cubic ScCo2Sn (space group Fm-3m), double counting: fixed, bands: pbesol, kelvin: 600 / PBEsol+DMFT at 600 K with a fixed double counting / magnetic-ion share of the DMFT DOS at the gap edge where that share is smaller (0 if gapless or if a wide band sets the gap): 0.00 %
orthorhombic Be2GeON2 (space group Cmc2_1) / r2SCAN / atomic volume: 8.7 Å^3/atom
Cu4GeSi3O12 (space group Pmm2) / r2SCAN+U+rVV10 / K0: 64 GPa
Mg2PdPt (space group I4/mmm), pair: Pd Pt / a learned potential, in random cells that it relaxed and DFT didn't / ordering energy from a machine-learning potential, with cells relaxed by the potential rather than by DFT: 11 meV/atom
Mg30CoAlO32 (space group P4/mmm) / PBEsol+DMFT at 600 K / magnetic-ion contribution to the states at the poorer edge of that gap: 0.00 %
monoclinic AlTi3N5 (space group Cm) / r2SCAN / calculated Eg: 1.30 eV
rhombohedral HfMo4C5 (space group R-3m) / PBEsol / magnetic moment: 0.00 μ_B/atom
Pt2TeSe4 (space group C2/m) / r2SCAN+rVV10 / atomic volume: 22.7 Å^3/atom
tetragonal TcClF3 (space group P4_2/mnm) / r2SCAN+rVV10 / mass density: 3.57 g/cm3 / signed distance to the hull of all other phases (positive above): 81 meV/atom / cohesive energy (E_coh): 4.10 eV per atom
orthorhombic Hf3In2Ga (space group Pbcm) / r2SCAN / mass density: 11.17 g/cm3 / signed distance to the hull of all other phases (positive above): 72 meV/atom / cohesive energy (E_coh): 4.76 eV per atom / total DOS at the Fermi energy: 0.73 per eV per atom
NiPdSi (space group Pnma) / r2SCAN / magnetic moment: 0.00 μ_B/atom
orthorhombic Zr2Re2OsZn (space group Cmcm) / r2SCAN / magnetic moment: 0.00 μ_B/atom